First-principles data

r2SCAN gives rhombohedral Pt5Sn2Bi4 intermetallic (R-3m) (element: Pt) an average screening contribution to the Pt 4f7/2 shift of 0.75 eV.
r2SCAN gives Pt5Bi8I3 (C2/m) an average screening contribution to the Pt 4f7/2 shift of 0.73 eV.